DFT results

## the (22-41)[1-100] symmetric tilt grain boundary in hcp Os
RPBE results
remark: not checked against measurements
work of separation of the interface: 5.46 J/m^2